Y2In2AlN5 [R-3m], +4.5% shear strain between [0001] and [11-20] by DFT (LDA) => computed minimum direct energy gap 1.550 eV